Simulation summary

According to r²SCAN, RuIr₃O₈ (space group Immm) has a volume of 10.6 Å³/atom.
According to r2SCAN+rVV10, the (101̄1) surface plane of Rb₃K₃Zn₄Sn₃Se₁₃ (space group R3m) has a surface energy of 0.25 J/m2.
According to derived from HSE06, and from the study of doping limits (r2SCAN, against HSE06's band edges), Ag₄(SO₄)Te (space group P2₁3) has a span between the two doping limits of 1.48 eV.
At the r2SCANh level, CuSbSe (space group Pnma) shows a theoretical band gap of 0.46 eV.
At the r2SCAN+rVV10 level, Ca₅BC₄Cl₃ (space group Cmcm) shows a density of 2.46 g/cm³, an energy above competing phases of 27 meV/atom and a cohesive energy of 5.20 eV/atom.
According to r²SCAN, the (0001) surface plane of TiAuAl (space group P6₃/mmc) has a work function of 3.59 eV.
At the r²SCAN level, NbCoAs (space group Pnma) shows a density of 9.01 g/cm³, an energy above competing phases of 32 meV/atom, a cohesive energy of 5.17 eV/atom and a states at Fermi level of 0.40 per eV per atom.
At the r²SCAN level, the (101̄1) surface plane of Na₆PdSi₂ (space group R3̄m) shows a work function of 2.48 eV.